* wurtzite gallium nitride, nitrogen-nitrogen pair (N$_\text{i}$–N$_\text{i}$), charge +1, spin 1/2, about C1 symmetry, nucleus: Ga with 4 N at 1.93 to 1.94 Å, 2.72 Å from the atom with the most spin: DD-PBE0 on HSE06 geometries nuclear quadrupole coupling constant (NQCC) of gallium-69 15.9 MHz, spin-up minus spin-down electron count in the atom's Voronoi cell 0.007 electrons